{"formula": "Co1 Ge8 Pt1", "sg": "C222", "xc": "PET-OMat-S (machine-learned potential)", "Voigt–Reuss–Hill shear modulus [GPa]": 38.46, "E_Hill [GPa]": 98.40, "Poisson's ratio (Hill)": 0.279, "polycrystalline longitudinal sound velocity [km/s]": 3.975, "transverse acoustic velocity vT in polycrystalline form [km/s]": 2.200, "elastic-constant Debye temperature TD [K]": 281.4}
{"formula": "In2Tl2Al3P7", "sg": "R3m", "xc": "SevenNet-0 (machine-learned potential)", "Voigt–Reuss–Hill shear modulus [GPa]": 26.88, "E_Hill [GPa]": 70.86, "C11 [GPa]": 109.1, "C12 [GPa]": 48.77, "C13 [GPa]": 42.35, "C33 [GPa]": 100.4}
{"formula": "Al2 C2 Ta1 Zr3", "sg": "P3̄m1", "xc": "PET-MAD-S 1.6 (machine-learned potential)", "Voigt–Reuss–Hill shear modulus [GPa]": 98.76, "E_Hill [GPa]": 237.5, "C11 [GPa]": 267.7, "C12 [GPa]": 60.00, "C13 [GPa]": 76.28, "C33 [GPa]": 238.0}
{"formula": "Li1 Nb1 Ru1 Si1", "sg": "F4̄3m", "xc": "SG4", "Voigt–Reuss–Hill shear modulus [GPa]": 97.39, "E_Hill [GPa]": 250.5, "C11 [GPa]": 276.1, "C12 [GPa]": 154.7, "C44 [GPa]": 133.7}
{"formula": "Mg3VCo4", "sg": "R-3m", "xc": "SevenNet-0 (machine-learned potential)", "Voigt–Reuss–Hill shear modulus [GPa]": 49.71, "E_Hill [GPa]": 133.9, "C11 [GPa]": 226.2, "C12 [GPa]": 106.3, "C13 [GPa]": 103.3, "C33 [GPa]": 235.8}
{"formula": "Y3AsO6", "sg": "R-3", "xc": "MACE-MPA-0 (machine-learned potential)", "Voigt–Reuss–Hill shear modulus [GPa]": 49.41, "E_Hill [GPa]": 131.8, "C11 [GPa]": 220.2, "C12 [GPa]": 97.71, "C13 [GPa]": 103.1, "C33 [GPa]": 154.8}
{"formula": "Co4 Ge4 Hf3", "sg": "Immm", "xc": "PET-OMat-S (machine-learned potential)", "Voigt–Reuss–Hill shear modulus [GPa]": 92.85, "E_Hill [GPa]": 235.3, "Poisson's ratio (Hill)": 0.267, "polycrystalline longitudinal sound velocity [km/s]": 5.195, "transverse acoustic velocity vT in polycrystalline form [km/s]": 2.928, "elastic-constant Debye temperature TD [K]": 395.0}
{"formula": "Hg1 Ni2 Sc3", "sg": "P4/mmm", "xc": "PET-OMat-S (machine-learned potential)", "Voigt–Reuss–Hill shear modulus [GPa]": 42.36, "E_Hill [GPa]": 110.4, "C11 [GPa]": 148.4, "C12 [GPa]": 65.05, "C13 [GPa]": 66.40, "C33 [GPa]": 146.1}
{"formula": "Cl6 Cs2 Li1 Sb1", "sg": "Fm3̄m", "xc": "PET-OMAD-S (machine-learned potential)", "Voigt–Reuss–Hill shear modulus [GPa]": 11.65, "E_Hill [GPa]": 29.67, "C11 [GPa]": 36.04, "C12 [GPa]": 14.69, "C44 [GPa]": 12.35, "Poisson's ratio (Hill)": 0.273}
{"formula": "C1 Ca2", "sg": "Fm3̄m", "xc": "DFT (PBEsol)", "Voigt–Reuss–Hill shear modulus [GPa]": 30.52, "E_Hill [GPa]": 77.76, "C11 [GPa]": 149.3, "C12 [GPa]": 11.30, "C44 [GPa]": 16.40}
{"formula": "Al4 Ba1 S7", "sg": "C2/c", "xc": "MACE-MPA-0 (machine-learned potential)", "Voigt–Reuss–Hill shear modulus [GPa]": 18.47, "E_Hill [GPa]": 47.73, "Poisson's ratio (Hill)": 0.292, "polycrystalline longitudinal sound velocity [km/s]": 4.969, "transverse acoustic velocity vT in polycrystalline form [km/s]": 2.694, "elastic-constant Debye temperature TD [K]": 303.9}
{"formula": "Fe2 Ni1 Pb1", "sg": "P4/mmm", "xc": "PET-OMat-S (machine-learned potential)", "Voigt–Reuss–Hill shear modulus [GPa]": 41.81, "E_Hill [GPa]": 111.1, "C11 [GPa]": 146.2, "C12 [GPa]": 123.2, "C13 [GPa]": 72.14, "C33 [GPa]": 153.9}
{"formula": "Cu2 Ge1 S2 Te1", "sg": "Imm2", "xc": "PET-OMAD-S (machine-learned potential)", "Voigt–Reuss–Hill shear modulus [GPa]": 29.54, "E_Hill [GPa]": 77.84, "Poisson's ratio (Hill)": 0.318, "polycrystalline longitudinal sound velocity [km/s]": 4.554, "transverse acoustic velocity vT in polycrystalline form [km/s]": 2.354, "elastic-constant Debye temperature TD [K]": 287.5}
{"formula": "As3 Ga3 In1 Sb1", "sg": "P1", "xc": "DFT (PBEsol)", "Voigt–Reuss–Hill shear modulus [GPa]": 33.61, "E_Hill [GPa]": 84.88, "Poisson's ratio (Hill)": 0.263, "HV (empirical estimate) [GPa]": 5.074, "polycrystalline longitudinal sound velocity [km/s]": 4.370, "transverse acoustic velocity vT in polycrystalline form [km/s]": 2.478}
{"formula": "Cd1 In2 Se4", "sg": "P4̄2m", "case": "at the lattice parameters of MgIn₂Se₄", "xc": "DFT (PBEsol)", "Voigt–Reuss–Hill shear modulus [GPa]": 16.64, "E_Hill [GPa]": 43.17, "C11 [GPa]": 50.90, "C12 [GPa]": 34.05, "C13 [GPa]": 27.20}
{"formula": "Ag1 La8 Pd2", "sg": "C2/m", "xc": "PET-MAD-S 1.6 (machine-learned potential)", "Voigt–Reuss–Hill shear modulus [GPa]": 10.35, "E_Hill [GPa]": 27.86, "Poisson's ratio (Hill)": 0.346, "polycrystalline longitudinal sound velocity [km/s]": 2.490, "transverse acoustic velocity vT in polycrystalline form [km/s]": 1.209, "elastic-constant Debye temperature TD [K]": 129.4}
{"formula": "Fe2Pd2Ni3", "sg": "C2/m", "xc": "EAM (force field)", "Voigt–Reuss–Hill shear modulus [GPa]": 45.65, "E_Hill [GPa]": 124.3, "Poisson's ratio (Hill)": 0.362, "polycrystalline longitudinal sound velocity [km/s]": 4.690, "transverse acoustic velocity vT in polycrystalline form [km/s]": 2.183, "elastic-constant Debye temperature TD [K]": 316.2}
{"formula": "Rh4Ni3", "sg": "Cm", "xc": "SevenNet-0 (machine-learned potential)", "Voigt–Reuss–Hill shear modulus [GPa]": 65.08, "E_Hill [GPa]": 179.7, "Poisson's ratio (Hill)": 0.380, "polycrystalline longitudinal sound velocity [km/s]": 5.607, "transverse acoustic velocity vT in polycrystalline form [km/s]": 2.464, "elastic-constant Debye temperature TD [K]": 352.2}
{"formula": "Hf5 S3 Te1", "sg": "Cm", "xc": "PET-MAD-S 1.6 (machine-learned potential)", "Voigt–Reuss–Hill shear modulus [GPa]": 49.75, "E_Hill [GPa]": 126.7, "Poisson's ratio (Hill)": 0.274, "polycrystalline longitudinal sound velocity [km/s]": 3.989, "transverse acoustic velocity vT in polycrystalline form [km/s]": 2.226, "elastic-constant Debye temperature TD [K]": 269.5}
{"formula": "MgCd2Te3", "sg": "Imm2", "xc": "PET-MAD-S 1.6 (machine-learned potential)", "Voigt–Reuss–Hill shear modulus [GPa]": 11.26, "E_Hill [GPa]": 30.67, "Poisson's ratio (Hill)": 0.362, "polycrystalline longitudinal sound velocity [km/s]": 3.214, "transverse acoustic velocity vT in polycrystalline form [km/s]": 1.493, "elastic-constant Debye temperature TD [K]": 153.6}
{"formula": "Ca1 Cr1 Mg2 Se4", "sg": "Fmmm", "xc": "MACE-MPA-0 (machine-learned potential)", "remark": "not the ground state", "Voigt–Reuss–Hill shear modulus [GPa]": 36.18, "E_Hill [GPa]": 90.43, "highest Γ-point phonon frequency of the simulation cell [1/cm]": 271.2, "Poisson's ratio (Hill)": 0.250, "polycrystalline longitudinal sound velocity [km/s]": 5.001, "transverse acoustic velocity vT in polycrystalline form [km/s]": 2.888}
{"formula": "Fe4 Ni5", "sg": "I4/mmm", "xc": "MEAM (force field)", "remark": "doubtful: the cell is unstable against strain in DFT", "Voigt–Reuss–Hill shear modulus [GPa]": 74.44, "E_Hill [GPa]": 195.8, "C11 [GPa]": 281.5, "C12 [GPa]": 104.2, "C13 [GPa]": 143.6, "C33 [GPa]": 245.1}
{"formula": "Ag2 Br4 Ca1", "sg": "C2/m", "xc": "GFN1-xTB (tight binding)", "Voigt–Reuss–Hill shear modulus [GPa]": 9.84, "E_Hill [GPa]": 26.33, "Poisson's ratio (Hill)": 0.338, "polycrystalline longitudinal sound velocity [km/s]": 2.932, "transverse acoustic velocity vT in polycrystalline form [km/s]": 1.449}
{"formula": "As4 O7 Se1", "sg": "P1̄", "xc": "MACE-MPA-0+D3(BJ) (machine-learned potential)", "Voigt–Reuss–Hill shear modulus [GPa]": 10.20, "E_Hill [GPa]": 26.70, "Poisson's ratio (Hill)": 0.308}